Calculated properties

crystal  system  functional  remark  result
interstitial H near the interface of Al2O3 on In-terminated InAs(001)  1.0 Å into the InAs from interface 2, the lower cation-terminated (001) face of InAs against Al2O3, bonded to 1 O at charge +1, bonded to 1 In at charge -1  HISS  one site in one model; one charge is only metastable; not converged with the cell's size; its depth differs with its charge; the same calculation in HSE06 missed its lab check  (+1/-1) charge transition level above the VBM of InAs 1.60 eV
In vacancy close to the interface between HfO2 and the In-terminated InAs(001) surface  cation-terminated InAs(001)/HfO2, lower face, interface 2, 1.0 Å inside the InAs, 2 As + 2 O site coordination  TASK  one site in one model; the defect moves or rebonds away from this site; the same calculation in HSE06 missed its lab check  (+3/+1) charge transition level above the VBM of InAs 0.06 eV